Calculated properties

Formula	Symmetry	Method	Result
PbCaLi2	Fm-3m	r2SCAN+rVV10	heat of formation -0.52 eV per atom
FeOBr	Pca21	r2SCAN+U+rVV10	net magnetization 0.00 Bohr magnetons per atom
NiCsF6	P-1	r2SCAN+U	ρ_calc 3.93 g cm⁻³
ScCuSrS3	Cmcm	r2SCAN+rVV10	ρ_calc 4.09 g cm⁻³; formation energy ΔEcp relative to the most competing phases -52 meV/atom; atomization energy per atom 5.14 eV per atom